Compound  Space group  System  experiment  Functional  Remark  Result
SrCl2 (010)  Pnnm, No. 58  d_slab = 6.6 Å  -  DFT-PBE  -  conduction band minimum below the vacuum level 2.4 eV
InBPSb (11-20)  P3m1, No. 156  d_slab = 3.9 Å  -  DFT-PBE  -  conduction band minimum below the vacuum level 4.2 eV
CoW (11-20)  P-6m2, No. 187  d_slab = 5.4 Å  -  DFT (r2SCAN)  -  average DOS within approximately ±0.2 eV of the Fermi level 0.975 states/eV per atom; spin polarisation near the Fermi level 7.53 %; highest spin moment of any atom 1.542 μB
B1 PbTe  -  v_Pb^{0} center, 32-atom host supercell  -  DFT-PBE  doubtful  total spin magnetic moment of the cell 0.497 μB; highest spin moment of any atom 0.040 μB
NiFe4  C2/m, No. 12  -  Fe0.8Ni0.2 (alloy): saturation moment per atom 2.22 μB  DFT-PBE  -  net magnetization 2.2 Bohr magnetons per atom
NbCrS2Se2  P2/m, No. 10  ultrathin sheet, thickness of 2 layers  -  rev-vdW-DF2  -  average DOS within approximately ±0.2 eV of the Fermi level 0.443 states/eV per atom; spin polarisation near the Fermi level 17.57 %; highest spin moment of any atom 2.397 μB
Li4SiGeO6  Cm, No. 8  -  -  WC  doubtful: it includes the strain energy of another functional's geometry  formation enthalpy -2.3 eV atom⁻¹
wurtzite MgSe (11-20)  -  d_slab = 10.5 Å  -  PBEsol+D3  doubtful: it includes the strain energy of another functional's geometry  surface energy σ 0.6 J/m^2
α-NaN3 (100)  -  d_slab = 14.8 Å  -  HSE06@PBE  -  conduction band minimum below the vacuum level 0.9 eV
Na3HF2  C2/m  -  -  PET-MAD-S 1.6 (machine-learned potential)  without LO-TO splitting  highest phonon wavenumber at q = 0 (without LO–TO splitting) 845 cm^-1
rutile SnO2 (100)  P42/mnm, No. 136  d_slab = 11.9 Å  SnO2 (P42/mnm): electron affinity 4.8 eV  r²SCAN+rVV10  -  conduction band minimum below the vacuum level 6.5 eV
GaS  P63mc  sheet, 3 layers  -  HSE06@PBE  -  conduction band minimum below the vacuum level 3.7 eV
HfZrSi2  P21/m  (100) surface, 15.9 Å film  -  DFT (r2SCAN)  -  average DOS within approximately ±0.2 eV of the Fermi level 0.409 states/eV per atom
Nb3TaAsP3 (010)  Cm, No. 8  d_slab = 5.0 Å  -  DFT-PBE  -  vacuum work function 4.6 eV
AlAu2  -  (110) thin film, ca. 9 Å thick  -  DFT-PBE  -  vacuum work function 4.7 eV
Al4PAs2Sb  Pmm2, No. 25  P_Sb^{0} center, 32-atom host supercell  -  DFT (r2SCAN)  -  theoretical maximum bandgap in the neighbourhood of the Fermi energy 1.286 eV; theoretical occupied-unoccupied gap 1.286 eV